Computed values

bare tetragonal SrTiO3(001), TiO2-ended, ordered monolayer of the phosphonic acid C4H11O3P (R-PO(OH)2 → RPO3H* + H*, R = butyl, H* on a surface anion) by r2SCAN+rVV10 on rev-vdW-DF2 geometries (remark: not checked against measurements; a small difference, which magnifies errors; at one density or more, a proton has passed between the heads, so the equation gives their average form) => ΔE per added molecule (3.30 → 4.95 molecules/nm², ΔE < 0 favorable) -1.5 eV